Computed values

Crystal, Space group, Case, Method, Remark, Result
tetragonal Ni8AgCu3Sn4, "P4/mmm, tetragonal", -, SOGGA, -, density of states within about 0.4 eV of the Fermi level 0.571 states/eV per atom
hexagonal InBi, "P-6m2, hexagonal", "Sn-for-In substitution, 1 in 18", HSE06 hybrid DFT, "doubtful: the cells may differ in a second way, such as a distortion that only some of them made, so their differences needn't come from the stated change", density of states within about 0.4 eV of the Fermi level 0.452 states/eV per atom
cubic BaZn3P3, "Pm-3n, cubic", "Mg-for-Zn substitution, 1 in 12", DFT-LDA, -, density of states within about 0.4 eV of the Fermi level 0.193 states/eV per atom
rhombohedral Y2PtAl6Ge4, "R-3m, rhombohedral", "neutral Ge-on-Al antisite (next to 3 Ge and 1 Pt), 52-atom cell", HSE06 hybrid DFT, -, density of states within about 0.4 eV of the Fermi level 0.228 states/eV per atom
orthorhombic Ta7W5, "Cmmm, orthorhombic", "neutral W-on-Ta antisite (next to 8 Ta), 24-atom cell", HSE06 hybrid DFT, -, density of states within about 0.4 eV of the Fermi level 0.663 states/eV per atom
AlB2-type NbB2, "P6/mmm, hexagonal", -, vdW-DF3-opt1, -, density of states within about 0.4 eV of the Fermi level 0.335 states/eV per atom
Nb6MoRu, I4/mmm, "Ir substituting for Ru, 1 in 4", optB88-vdW, -, density of states within about 0.4 eV of the Fermi level 0.734 states/eV per atom
monoclinic Pd5Sn2, "C2/c, monoclinic", "In-for-Sn substitution, 1 in 8", HISS, -, density of states within about 0.4 eV of the Fermi level 0.258 states/eV per atom
Ti2ZnN, P63/mmc, -, SOGGA, -, density of states within about 0.4 eV of the Fermi level 0.549 states/eV per atom
rhombohedral Y8SiAs4S3, "R-3m, rhombohedral", -, SG4, -, density of states within about 0.4 eV of the Fermi level 0.244 states/eV per atom
trigonal TiWCo8Al2, "P3m1, trigonal", "neutral missing Co atom (site 4 of 4), 36-atom cell", DFT (PBEsol), -, density of states within about 0.4 eV of the Fermi level 1.237 states/eV per atom; spin polarisation near the Fermi level -11.40 %; net spin moment of the cell 11.21 μB; largest spin moment on one atom 1.072 μB
tetragonal ScHfSb, "P4/nmm, tetragonal", -, HSE06 hybrid DFT, -, density of states within about 0.4 eV of the Fermi level 0.603 states/eV per atom
cubic PtPdAuBi, "F-43m, cubic", -, DFT (PBEsol), doubtful, density of states within about 0.4 eV of the Fermi level 0.401 states/eV per atom
monoclinic Ge4Si11C, "Cm, monoclinic", "neutral missing Si atom (site 5 of 11), 32-atom cell", HSE06 hybrid DFT, -, density of states within about 0.4 eV of the Fermi level 0.129 states/eV per atom
tetragonal Sn4SbAs2, "I-42m, tetragonal", "In-for-Sb substitution, 1 in 5", r2SCAN+SOC, -, density of states within about 0.4 eV of the Fermi level 0.287 states/eV per atom
SrRuP, P4/nmm, -, r2SCAN+rVV10, -, density of states within about 0.4 eV of the Fermi level 0.500 states/eV per atom
tetragonal Ca3LaPd4, "P4/mmm, tetragonal", -, r2SCAN+SOC, -, density of states within about 0.4 eV of the Fermi level 0.352 states/eV per atom
orthorhombic MgScAu2Si2, "Amm2, orthorhombic", "Ge-for-Si substitution, 1 in 8", r2SCAN meta-GGA, -, density of states within about 0.4 eV of the Fermi level 0.297 states/eV per atom
epsilon-FeSi-type NiSi, -, "Fe-for-Ni substitution, 1 in 16", rMS-RPBEl, "doubtful: the average over energy may be far from the value at the Fermi level itself, and can even change the other way", density of states within about 0.4 eV of the Fermi level 0.324 states/eV per atom
monoclinic Ti8PdSi2Sb4, "C2, monoclinic", "neutral Si self-interstitial, 30-atom cell", HSE06 hybrid DFT, -, density of states within about 0.4 eV of the Fermi level 0.486 states/eV per atom
Au4Ga3Sn3, P3m1, "neutral Ga-on-Au antisite (site 2 of 4), 40-atom cell", r2SCAN+SOC, -, density of states within about 0.4 eV of the Fermi level 0.322 states/eV per atom
tetragonal Ir3Ni4, "I4/mmm, tetragonal", -, r2SCAN meta-GGA, -, density of states within about 0.4 eV of the Fermi level 1.419 states/eV per atom
Co7Cu, R-3m, -, vdW-DF-cx, -, density of states within about 0.4 eV of the Fermi level 1.108 states/eV per atom; spin polarisation near the Fermi level -63.09 %; largest spin moment on one atom 1.615 μB
TaMo3Si2Ge6, Pm, -, MVS, -, density of states within about 0.4 eV of the Fermi level 0.199 states/eV per atom
ScHf2NiCu2Al3, Amm2, -, r2SCAN meta-GGA, -, density of states within about 0.4 eV of the Fermi level 0.547 states/eV per atom
tetragonal CoNi5Cu4, "P4/mmm, tetragonal", "Zn-for-Cu substitution (site 2 of 2), 25% Zn", HSE06 hybrid DFT, doubtful: the cell isn't fully relaxed, density of states within about 0.4 eV of the Fermi level 0.337 states/eV per atom; spin polarisation near the Fermi level -33.42 %; net spin moment of the cell 4.978 μB; largest spin moment on one atom 2.023 μB
alpha-MoB2, "P6/mmm, hexagonal", "Br-for-B substitution, 1 in 16", rMS-RPBEl, -, density of states within about 0.4 eV of the Fermi level 0.402 states/eV per atom
hexagonal Ru7Co, "P-6m2, hexagonal", -, HSE06 hybrid DFT, -, density of states within about 0.4 eV of the Fermi level 0.658 states/eV per atom; spin polarisation near the Fermi level -5.19 %; largest spin moment on one atom 2.178 μB
Hf2Zr2C3O, R-3m, "S substituting for O, 1 in 4", r2SCAN meta-GGA, -, density of states within about 0.4 eV of the Fermi level 0.293 states/eV per atom
tetragonal Y2Pt9Sb, "P4/mmm, tetragonal", -, DFT (PBEsol), -, density of states within about 0.4 eV of the Fermi level 0.499 states/eV per atom
hexagonal SrRh6As4, "P-6m2, hexagonal", -, HSE12s, -, density of states within about 0.4 eV of the Fermi level 0.371 states/eV per atom
Ti2MoPd, Fm-3m, -, optB86b-vdW, -, density of states within about 0.4 eV of the Fermi level 0.612 states/eV per atom